The ligand transfer Cl* + HI → I* + HCl, which hands I to a top Cu atom (originally bonded to 3 Cl) on CuCl(110) slab (periodic surface cell, 1.60 nm² in area) was studied in r²SCAN+rVV10 (remark: the whole slab distorted, so it may not be the real surface), where its interatomic I-Cu distance in the activated complex (bond made by the reaction) equals 2.72 Å, its interatomic H-Cl distance in the activated complex (bond made by the reaction) equals 1.74 Å, its interatomic H-I distance in the activated complex (bond cleaved by the reaction) equals 1.77 Å, its interatomic Cl-Cu distance in the activated complex (bond cleaved by the reaction) equals 3.85 Å and its lower bound on the imaginary frequency of the first-order saddle point equals 35 cm^-1.